Calculated properties

Sc4GeO8 (C2/m, #12) / SevenNet-l3i5+D3(BJ) (machine-learned potential) / formation energy: -3.09 eV per atom
Ga2NCl (Pmn21) / LDA / formation energy: -0.57 eV per atom
MgZnAl4O8 (F-43m, #216) / PBEsol / formation energy: -2.85 eV per atom
SnCdO2 (P4/nmm) / rev-vdW-DF2 / formation energy: -1.06 eV per atom
1T-hafnium diselenide (P-3m1, #164) / MACE-MPA-0 (machine-learned potential) (remark: doubtful: it includes the strain energy of another functional's geometry) / formation energy: -1.33 eV per atom
RuSi (P63/mmc), started as wurtzite / PET-OMat-S (machine-learned potential) / formation energy: -0.02 eV per atom [measured: RuSi (phase not stated): formation enthalpy -84.5 kJ/mol (298 K)]
TaSi4C2Ge3 (R3m, #160) / SevenNet-0 (machine-learned potential) (remark: doubtful: it includes the strain energy of another functional's geometry) / formation energy: 0.26 eV per atom
Mg10TlIn (C2, #5) / r2SCAN / formation energy: -0.04 eV per atom
WCrS2Se2 (P3m1) / r2SCAN+rVV10 (remark: doubtful: it includes the strain energy of another functional's geometry) / formation energy: -0.66 eV per atom
Sr2ZrTiO6 (Pmna) / PBE / formation energy: -3.17 eV per atom
Al3B3N5As (Amm2) / rev-vdW-DF2 / formation energy: -0.40 eV per atom
AlWCP (P3m1) / WC (remark: doubtful: it includes the strain energy of another functional's geometry) / formation energy: 0.21 eV per atom
Ga3AlN3Sb (Pmm2, #25) / r2SCAN / formation energy: -0.53 eV per atom
Ge2Sn3S5Se5 (P3m1) / RPBE (remark: doubtful: it includes the strain energy of another functional's geometry) / formation energy: -0.15 eV per atom
Gd2Zn17 (R-3m, #166) / PBE / formation energy: -0.24 eV per atom
CdZn2O3 (P3m1, #156) / optB86b-vdW (remark: doubtful: it includes the strain energy of another functional's geometry) / formation energy: -1.39 eV per atom